According to r²SCAN, Sc3Zr3FeSb2 [P-62m] has a mean interband ε2 from 800 to 2500 nm of 36. At the r²SCAN level, Hf4Ga2CN [P-3m1] shows a nearest neighbours (Hf–N) of 2.25 Å, a nearest neighbours (Hf–C) of 2.26 Å and a nearest neighbours (Hf–Ga) of 2.88 Å. According to HSE06, BaNi(PO4)2 [P-3] has a theoretical least direct gap of 2.77 eV and a theoretical band gap with spin-orbit coupling of 2.74 eV. At the r²SCAN level, Y2ZrIr3 [P-3m1] shows a volume of 19 Å³/atom. According to r²SCAN, ScNiPt6 [P4/mmm] has a nearest neighbours (Ni–Pt) of 2.74 Å, a nearest neighbours (Pt–Pt) of 2.74 Å and a nearest neighbours (Sc–Pt) of 2.77 Å. According to r²SCAN, La6MnSn2S14 [P3] has an elastic constant (C11) of 101 GPa, an elastic constant (C12) of 36.5 GPa, an elastic constant (C13) of 48.1 GPa, an elastic constant (C33) of 70.2 GPa, an elastic constant (C44) of 35.8 GPa and an elastic constant (C14) of -2.9 GPa. According to r²SCAN, Tb2SiO4Se [Pbcm] has a mean electron effective mass of 1.40 m_e. At the r2SCAN + spin-orbit coupling level, fresnoite (Ba2TiSi2O8) shows a valence spin splitting of 2 meV and a conduction spin splitting of 0.00 meV. According to r²SCAN, Zr2Cu2GeSiAs2 [P-4m2] has a shear modulus of 79.5 GPa, a Young's modulus of 198 GPa, a Poisson ratio of 0.24, a density of 7.09 g/cm³, a hydrostatic bulk modulus of 128 GPa and a universal anisotropy index of 0.18. At the r²SCAN level, Dy3NiSi2 [Pnma] shows an elastic constant (C11) of 160 GPa, an elastic constant (C12) of 57.1 GPa, an elastic constant (C13) of 53.2 GPa, an elastic constant (C22) of 151 GPa, an elastic constant (C23) of 65.3 GPa and an elastic constant (C33) of 111 GPa. At the HSE06 level, Ca2BiScO6 [P21/c] shows a theoretical least direct gap of 3.88 eV, a theoretical band gap with spin-orbit coupling of 3.76 eV and a theoretical least direct gap with spin-orbit coupling of 3.91 eV. According to r²SCAN, EuHg2In [Fm-3m] has a mean interband ε2 from 800 to 2500 nm of 56. According to r²SCAN, NbRh6Pt2 [C2/m] has an absorption of a small sphere in water (400 to 700 nm) of 8.2 μm²/μm³ and an absorption of a small sphere in water (700 to 1350 nm) of 2.1 μm²/μm³. At the r2SCAN+rVV10 level, K2AuBr2Cl2 [Fmmm] shows a mean Bader charge (K) of 0.86 e, a mean Bader charge (Au) of 0.52 e, a mean Bader charge (Br) of -0.52 e and a mean Bader charge (Cl) of -0.59 e. According to r²SCAN, Pd6Zn5Al [Immm] has a unscreened plasma energy of free electrons of 7.12 eV, a least unscreened plasma energy over polarisations of 5.90 eV, a plasmonic quality −ε1/ε2 at 633 nm of 0.87, a sunlight absorbed by an opaque piece of 31 %, a daylight through a 10 nm film of 43 % and a width of hyperbolic range of 0.00 eV. At the r²SCAN level, Sr2Mg3Ag2 [C2/m] shows a reflectance (450 nm) of 68 %, a reflectance (550 nm) of 70 %, a reflectance (633 nm) of 71 % and a reflectance (650 nm) of 71 %.